DFT results

Crystal  Space group  Case  Method  Remark  Result
AuCu3-type Tl₃Y  -  -  DFT (PBEsol)  doubtful  electronic density of states near the Fermi level (within about 0.2 eV) 0.447 states/eV per atom
TiZrHf₂O₈  P-42m  -  DFT (PBE)  -  mean atomic volume 11.0 Å3/atom
PbTiSr₂O₆  Fm-3m  -  DFT (PBE)  -  ΔH_f -2.34 eV/atom
cubic double perovskite TaBiBa₂O₆  -  +2% uniaxial strain along [111]  DFT (PBEsol)  -  hole effective mass (harmonic mean over directions) 0.360 m_0; E(ε) − E(0) 1.526 meV per atom; σ_uniaxial (tensile > 0) 1.404 GPa
In3GaP3As  Imm2  Imm2 order with 50% unlike pairs  HSE06@PBE  -  computed energy band gap 0.97 eV
Ag₃Fe  Pm-3m  on the lattice of AlAg3  DFT (PBE)  without LO-TO splitting  top zone-centre optical mode 164 cm⁻¹
HfGe2SiO8  Imm2  at 4 GPa  r2SCAN meta-GGA  -  hole effective mass (harmonic mean over directions) 1.492 m_0
Al₂ScYN₄  P2/m  -1% biaxial strain in the (001) plane  GW (G0W0 from PBE)  -  computed energy band gap 1.42 eV